Calculated properties

DFT-r2SCAN predicts that Ta₂Mg₅Li₄O₁₂ (space group C2) has a mass density of 5.22 g/cm3 and an E_hull (compound itself excluded from the hull) of 21 meV per atom.